Calculated properties

MACE-MPA-0 (machine-learned potential) gives Fe4Al3 (space group I4/mmm) an average volume per atom of 12.6 A^3/atom.